Simulation summary

[PET-MAD-S 1.6 (machine-learned potential)] PtSn3P2 (P1), -2.4% biaxial strain in the (001) plane: total energy per atom referenced to zero strain = 11.63 meV/atom, mean in-plane stress (negative in compression) = -3.400 GPa
[PET-OMat-S (machine-learned potential)] HfZrN (Cmmm), +2% uniaxial strain along [010], other dimensions held: total energy per atom referenced to zero strain = 5.534 meV/atom, applied uniaxial stress (σ > 0 for tension) = 5.440 GPa